formula & symmetry & system & theory & result \\
\hline
Al5 N6 Sc1 & #157 & (10-10) surface, 14.3 Å thick & PBEsol & calculated band gap 3.02 eV \\
Mn2 Pt5 Zn1 & - & (100)-cut slab, around 8 Å thick, {110} surface in the parent cubic setting, substitutional V on the outermost Mn sites & PBEsol & mean nearest-neighbour distance 2.543 Å; thickness excluding van der Waals radii 7.229 Å; dNN between a substituted site and the rest of the film 2.453 Å \\
Ni1 Sn1 Y1 & #157 & neutral Sn-on-Ni antisite (SnNi) (next to 6 Sn and 3 Y), 27-atom supercell & r²SCAN & density of states N(E) averaged over approximately EF ± 0.4 eV 0.379 states/eV per atom \\
Mo8 Nb1 Si6 V1 & #5 & - & r²SCAN & density of states N(E) averaged over approximately EF ± 0.4 eV 0.598 states/eV per atom \\